DFT results

gaseous GaMe2(NEt2)⁺, doublet, cation of: (diethylamido)dimethylgallium by ωB97X-D3(BJ) -> zero point energy (ZPE) 5.732 eV
pristine Ru(0001), reaction [C7H5O]* + Ru(EtCp)2 → EtCp* + [C7H5O]Ru(EtCp)* (Ru(EtCp)2 = bis(ethylcyclopentadienyl)ruthenium) at a full inhibitor layer of benzaldehyde (bound by benzaldehyde → C7H5O* + ½ H2; 2.5 per nm²), less one molecule per cell,, supercell area of 1.57 nm² by optB88-vdW//r²SCAN+rVV10 (remark: not checked against measurements) -> ΔE‡ relative to the separated reactants 1.73 eV, E_a from the adsorbed state 3.07 eV, reaction energy from the separated reactants to the adsorbed products 0.90 eV
perovskite-structured LaScO3, (111) film, -2% epitaxial strain, P21/c structure by r²SCAN+rVV10 (remark: not checked against measurements) -> mean La–X distance (X = bonded atom) 2.506 Å, shortest La–ligand distance 2.361 Å, effective coordination number (ECN) of lanthanum 6.7, max. La displacement from ideal site 0.27 Å, mean Sc–X distance (X = bonded atom) 2.083 Å, shortest Sc–ligand distance 2.070 Å
CoCl2 surface with (10-14) orientation, reaction Co* + 2 Cl* → Co vacancy + CoCl2(g) at a top Co atom (originally bonded to 5 Cl), cell area 1.49 nm² by RPBE//r²SCAN+rVV10 (remark: not checked against measurements) -> etch product desorption energy 0.88 eV
conversion of adsorbed RhCl(PF3)2 and adsorbed boron into adsorbed Rh(PF3)2 and adsorbed BCl on Rh(211) by harmonic transition-state theory on RPBE//rev-vdW-DF2 (remark: a bond is so stretched that an adsorbate may be little more than its pieces; the barrier may be far too high, as the path may not begin at the reactant's lowest pose; the path may not begin at the reactant's pose) -> log10 of the forward reaction rate per site in s⁻¹ at unit coverages and 200 °C -2.7, log10 of the forward reaction rate per site in s⁻¹ at unit coverages and 300 °C -0.1, log10 of the forward reaction rate per site in s⁻¹ at unit coverages and 400 °C 1.7
w-Al0.67Sc0.33N:In with In at 8.33% of cation sites, stress-free, single Al28Sc16In4N48 special quasirandom structure, collective polarization reversal through the hexagonal-BN-like intermediate by r²SCAN+rVV10 (remark: not checked against measurements) -> polarization switching barrier 102.3 meV per formula unit, energy difference between the reversed and initial states at fixed dopant positions 3.9 meV per formula unit, ferroelectric polarization P_s along c, half of the total reversal 2P_s 110.3 μC/cm2
the gas-phase dissociative ionization e⁻ + WOCl4 → WCl4⁺ + O + 2 e⁻ by CCSD(T)//ωB97X-D3(BJ) (remark: not checked against measurements; some of this molecule's thresholds have a large triples correction) -> thermochemical onset at 0 K 14.32 eV
Σ7 (321)[-111] symmetric tilt grain boundary in fcc Al by RPBE (remark: not checked against measurements) -> W_sep (work of separation) 1.30 J m-2
bare Mo(110) surface, C atom (in C2H5S; bonded to 3 H and C) of the adsorbed product of the step EtSH → SEt* + H* (EtSH dissociates at a bond to H), adsorbed at an areal density of 0.89/nm² by r²SCAN on r²SCAN+rVV10 geometries (remark: the product may have lower forms) -> Bader charge on C in the ground state 0.02 e, Bader charge on C in the core-hole state, including the charge of the hole -1.12 e, core-hole-induced increase in the adsorbate's Bader electron count (overestimates CT) 0.48
4H-silicon carbide (space group P63mc, no. 186), K_i defect, each chemical potential set to the energy per atom of the pure element by r²SCAN with HSE06 band edges (remark: a lower state may be missing; not checked against measurements) -> formation energy with the Fermi level at midgap 12.17 eV, stable charge state q at midgap E_F 1 e
a-In-Ga-O (In:Ga = 2:1) containing an F_i defect, fluoride site at q = -1, bond lengths F–Ga 2.19 Å, F–In 2.25 and 2.32 Å, Fermi level at the CBM, relative to ½F2 by DD-PBE0 (remark: a learned potential made the glass; not checked against measurements; one site in one model) -> formation energy in charge state -1 -3.06 eV
tantalum nitride (space group P-6m2, no. 187), Co_Ta defect, rich limits from the elemental reference phases or the onset of spontaneous vacancy formation, neglecting secondary compound phases by optB86b-vdW on r²SCAN geometries (remark: not checked against measurements) -> Co impurity formation energy in the Ta-rich limit, referenced to bulk Co 3.44 eV, Co impurity formation energy in the N-rich limit, referenced to bulk Co 0.77 eV
an isolated pair of neutral Mo and Au atoms, lowest electronic state found, relative to the separate atoms by scalar-relativistic LDA (remark: not checked against measurements) -> interaction energy ΔE_int at 1.4 Å 39.45 eV, interaction energy ΔE_int at 1.5 Å 24.68 eV, interaction energy ΔE_int at 1.6 Å 14.82 eV, interaction energy ΔE_int at 1.8 Å 3.950 eV, interaction energy ΔE_int at 2 Å -0.675 eV, interaction energy ΔE_int at 2.2 Å -2.479 eV
dissociation of WCl⁺ into W and Cl⁺ in the gas phase by ωB97M-V//ωB97X-D3(BJ) (remark: not checked against measurements; includes a large, rough spin-orbit shift; a ground state's spin is unsure) -> fragmentation energy at 0 K 9.36 eV
SiHBr2 on Si-terminated Mo3Si(110) by RPBE//rev-vdW-DF2 (remark: the same calculation in rev-vdW-DF2 missed its lab check) -> E_form (ref. HBr(g), SiH4(g), H2(g)) -1.91 eV
a-InGaZnO (In:Ga:Zn = 2:2:1), O atom (bonded to 1 In, 2 Ga and 1 Zn at 1.84 to 2.24 Å), defect-free, melt-quenched sample 8 by LAK on r²SCAN geometries (remark: such values missed their lab check; a learned potential made the glass) -> ¹⁷O quadrupole coupling constant (C_Q) -2.82 MHz